DFT results

With r2SCAN meta-GGA, we obtain for ThU3Re8 in Cm, no. 8 a density of 18.08 g/cm³, an energy above competing phases of 8 meV/atom, a cohesive energy of 6.92 eV/atom and a states at Fermi level of 1.14 per eV per atom.
Calculations on ZrNbSe4 in P2/m, no. 10 with optB86b-vdW yield a density of 5.99 g/cm³, an energy above competing phases of 45 meV/atom and a states at Fermi level of 0.43 per eV per atom.
With r2SCAN meta-GGA, we obtain for K2NiP in Cmcm, no. 63 a density of 2.53 g/cm³, a cohesive energy of 2.72 eV/atom and a states at Fermi level of 0.608 per eV per atom.
With r2SCAN+U, we obtain for Sr2MnFeO6 in P4/mmm a density of 5.64 g/cm³, an energy above competing phases of 27 meV/atom and a states at Fermi level of 0.18 per eV per atom.
Calculations on NaInGe2O6 in C2/c, no. 15 with r2SCAN meta-GGA yield a density of 5.01 g/cm³, an energy above competing phases of -18 meV/atom and a cohesive energy of 4.74 eV/atom.
Calculations on LaCuBi2 in Cmcm, no. 63 with r2SCAN meta-GGA yield a density of 8.80 g/cm³, an energy above competing phases of 219 meV/atom, a cohesive energy of 3.53 eV/atom and a states at Fermi level of 0.51 per eV per atom.
With r2SCAN meta-GGA, we obtain for Pr6Pd13Cd4 in Im-3m, no. 229 a density of 9.35 g/cm³, an energy above competing phases of -47 meV/atom and a states at Fermi level of 0.30 per eV per atom.
With r2SCAN+rVV10, we obtain for NiAs-type scandium monotelluride a density of 5.66 g/cm³, an energy above competing phases of -16 meV/atom, a cohesive energy of 4.72 eV/atom and a states at Fermi level of 0.68 per eV per atom. Measurements on it find a density of 5.65 g/cm³ (hexagonal, 298 K).
Calculations on NaAl3Ti2O9 in R-3, no. 148 with r2SCAN meta-GGA yield a density of 3.81 g/cm³ and a cohesive energy of 6.25 eV/atom.
With r2SCAN meta-GGA, we obtain for AlSi3C4 in P-43m, no. 215 a density of 3.07 g/cm³, a cohesive energy of 6.08 eV/atom and a states at Fermi level of 0.51 per eV per atom.
With r2SCAN+rVV10, we obtain for Rb2PbTe2 in Pnma, no. 62 a density of 4.83 g/cm³, an energy above competing phases of 53 meV/atom and a cohesive energy of 2.84 eV/atom.
With DFT (PBE), we obtain for B2 YRh in Pm-3m, no. 221 a density of 7.87 g/cm³, an energy above competing phases of -71 meV/atom, a cohesive energy of 5.79 eV/atom and a states at Fermi level of 0.49 per eV per atom.
Calculations on ZrNi in Pm-3m (no spin) with r2SCAN meta-GGA yield a density of 7.64 g/cm³, a cohesive energy of 5.49 eV/atom and a states at Fermi level of 1.011 per eV per atom. When ZrNi (B33 (CrB type), Cmcm) is measured, the cohesive energy is 5.88 eV per atom.
Calculations on Lu3Ni7B2 in P63/mmc, no. 194 with r2SCAN meta-GGA yield a density of 10.54 g/cm³, an energy above competing phases of -29 meV/atom, a cohesive energy of 5.37 eV/atom and a states at Fermi level of 0.45 per eV per atom.
With r2SCAN meta-GGA, we obtain for Sb(PO4)F2 in P4/n, no. 85 a density of 3.25 g/cm³ and a cohesive energy of 4.53 eV/atom.
With DFT (PBE), we obtain for Ba2Pt in Pnnm, no. 58 a density of 5.92 g/cm³, an energy above competing phases of -49 meV/atom, a cohesive energy of 3.77 eV/atom and a states at Fermi level of 0.37 per eV per atom.